Computed values

crystal & case & theory & remark & restoring force on HfCl4 at 602.02 fs [eV/Å] & restoring force on HfCl4 at 671.02 fs [eV/Å] \\
\hline
Cl-modified a-HfO2 (O → 2 Cl, 7.5 per nm²), initially bare & recoil ejection of HfCl4 from the surface, HfCl4 kicked as a unit along the outward surface normal, shared ligands included, bound by 2 Hf-Cl and 1 Cl-Hf bonds, Hf 1.39 Å below the topmost atom, 1.19 nm² supercell, T = 0 K, one 5.693 eV recoil trajectory & r2SCAN molecular dynamics & a learned potential made the glass & 0.00 & 0.05 \\